Calculations on TiRh [P4/mmm] ((110) plane strained biaxially by -3%, remaining dimensions unchanged) with revTPSS yield a density of electronic states g(E) within roughly 0.2 eV on either side of the Fermi level of 1.132 states/eV per atom, a ⟨vF⟩ of 3.894 10⁵ m/s, an energy difference ΔE with respect to the unstrained lattice of 44.62 meV/atom and a direction-averaged in-plane stress σip (positive for tension) of -16.59 GPa.
With revPBE, we obtain for W3Ag [Cmmm] (at 1.5 GPa) a density of electronic states g(E) within roughly 0.2 eV on either side of the Fermi level of 0.603 states/eV per atom and a ⟨vF⟩ of 5.430 10⁵ m/s.
Calculations on MnFe2Si [Fm-3m] with WC yield a density of electronic states g(E) within roughly 0.2 eV on either side of the Fermi level of 1.004 states/eV per atom, a ⟨vF⟩ of 1.297 10⁵ m/s, a spin polarization P close to the Fermi level of 98.20 % and a largest local spin magnetic moment μ_spin of 2.341 μ_B.
With GGA-PBE, we obtain for Ag2Nb2O3Se3 [R3] (at 16 GPa) (remark: doubtful) a density of electronic states g(E) within roughly 0.2 eV on either side of the Fermi level of 0.273 states/eV per atom.
Calculations on WReO6 [P4/mmm] with GGA-PBEsol yield a density of electronic states g(E) within roughly 0.2 eV on either side of the Fermi level of 0.170 states/eV per atom.
With LDA, we obtain for HfMoS5 [I4mm] a density of electronic states g(E) within roughly 0.2 eV on either side of the Fermi level of 0.565 states/eV per atom.
With GGA-PBE, we obtain for Sr2TiNbO6 [P4/mmm] a density of electronic states g(E) within roughly 0.2 eV on either side of the Fermi level of 0.194 states/eV per atom.
Calculations on CdSnSeTe [P3m1] (on the lattice of CdZnSeTe) with GGA-PBEsol yield a density of electronic states g(E) within roughly 0.2 eV on either side of the Fermi level of 0.209 states/eV per atom and a ⟨vF⟩ of 5.459 10⁵ m/s.
Calculations on L12 Pt3Sn [Pm-3m] ((110)-plane biaxial strain: -1.5%) with GGA-PBEsol yield a density of electronic states g(E) within roughly 0.2 eV on either side of the Fermi level of 0.297 states/eV per atom, a ⟨vF⟩ of 3.134 10⁵ m/s, an energy difference ΔE with respect to the unstrained lattice of 6.581 meV/atom and a direction-averaged in-plane stress σip (positive for tension) of -4.343 GPa.
Calculations on Fe2Pt3Ni3 [Pmmm] with rev-vdW-DF2 yield a density of electronic states g(E) within roughly 0.2 eV on either side of the Fermi level of 0.927 states/eV per atom, a spin polarization P close to the Fermi level of -53.02 % and a largest local spin magnetic moment μ_spin of 3.001 μ_B.
Calculations on CuO (copper monoxide) [P42/mmc] with LDA (VWN) yield a density of electronic states g(E) within roughly 0.2 eV on either side of the Fermi level of 0.564 states/eV per atom and a ⟨vF⟩ of 2.930 10⁵ m/s.
With revPBE, we obtain for TiPtSi [F222] a density of electronic states g(E) within roughly 0.2 eV on either side of the Fermi level of 0.892 states/eV per atom.
With optB86b-vdW, we obtain for P (elemental phosphorus) [Cmce] (at 1 GPa) a density of electronic states g(E) within roughly 0.2 eV on either side of the Fermi level of 0.035 states/eV per atom.
Calculations on NbWS4 [Cm] ((100) plane strained biaxially by +2.4%, remaining dimensions unchanged) with optB88-vdW yield a density of electronic states g(E) within roughly 0.2 eV on either side of the Fermi level of 0.441 states/eV per atom.
With GGA-PBE, we obtain for Pt2CuTi [P4/mmm] (at 16 GPa) a density of electronic states g(E) within roughly 0.2 eV on either side of the Fermi level of 0.952 states/eV per atom and a ⟨vF⟩ of 2.523 10⁵ m/s.
With WC, we obtain for γ-titanium monohydride [P42/mmc] ((001)-plane biaxial strain: -1.2%) (remark: doubtful: the k-mesh, or the interpolation on it, may be too coarse) a density of electronic states g(E) within roughly 0.2 eV on either side of the Fermi level of 0.578 states/eV per atom.
With r²SCAN, we obtain for PbSiAs2 [P3m1] a density of electronic states g(E) within roughly 0.2 eV on either side of the Fermi level of 0.266 states/eV per atom and a ⟨vF⟩ of 7.044 10⁵ m/s.
With PW91, we obtain for NbMoN2 [P-3m1] a density of electronic states g(E) within roughly 0.2 eV on either side of the Fermi level of 0.447 states/eV per atom.
With GGA-PBE, we obtain for GaAl3NSb3 [Cm] a density of electronic states g(E) within roughly 0.2 eV on either side of the Fermi level of 0.154 states/eV per atom.
Calculations on MoReS3Te [P3m1] ((0001) plane strained biaxially by -1.5%, remaining dimensions unchanged) with LDA yield a density of electronic states g(E) within roughly 0.2 eV on either side of the Fermi level of 0.297 states/eV per atom.
Calculations on Ta2NbCN2 [P3m1] with optB88-vdW yield a density of electronic states g(E) within roughly 0.2 eV on either side of the Fermi level of 0.399 states/eV per atom.
With LDA (VWN), we obtain for Ir2CoAl [P3m1] a density of electronic states g(E) within roughly 0.2 eV on either side of the Fermi level of 1.126 states/eV per atom, a ⟨vF⟩ of 2.700 10⁵ m/s, a spin polarization P close to the Fermi level of -2.29 % and a largest local spin magnetic moment μ_spin of 0.874 μ_B.
With r²SCAN, we obtain for Pd2GeSi [P21/m] a density of electronic states g(E) within roughly 0.2 eV on either side of the Fermi level of 0.271 states/eV per atom.
With GGA-PBEsol, we obtain for B5N3P2 [R3m] a density of electronic states g(E) within roughly 0.2 eV on either side of the Fermi level of 0.060 states/eV per atom.